Simulation summary

crystal	symmetry	theory	remark	mixing energy relative to In3AlP3Sb and In3AlAs3Sb in the Amm2 structure [meV atom⁻¹]
In6Al2As5PSb2	Imm2	HSE06 hybrid DFT	doubtful: it includes the strain energy of another functional's geometry	1.148